Calculations on MgH2Se2O6 [P21/c] with r2SCAN yield a magnetic moment per atom of 0.00 μB/atom.
With r2SCAN+rVV10, we obtain for Cd3PCl3 [P-3m1] a magnetic moment per atom of 0.00 μB/atom.
With r2SCAN, we obtain for MoNbTiB6 [Cm] a magnetic moment per atom of 0.00 μB/atom.
With HSE06, we obtain for MgCdP2O7 [P21/c] a magnetic moment per atom of 0.00 μB/atom.
With r2SCAN, we obtain for GaIr3Sr2 [R-3m] a magnetic moment per atom of 0.00 μB/atom.
Calculations on AlScSrBaPo5 [Cmc21] with r2SCAN yield a magnetic moment per atom of 0.00 μB/atom.
With r2SCAN, we obtain for Ca2Cu10H [Amm2] a magnetic moment per atom of 0.00 μB/atom.
With r2SCAN+rVV10, we obtain for Cd2Al3 [P-3m1] a magnetic moment per atom of 0.00 μB/atom.